Calculated properties

r2SCAN run on InCrSeF2 in P4/mmm finished: reflectivity (450 nm) = 15 %, reflectivity (550 nm) = 35 %, reflectivity (633 nm) = 52 %, reflectivity (650 nm) = 55 %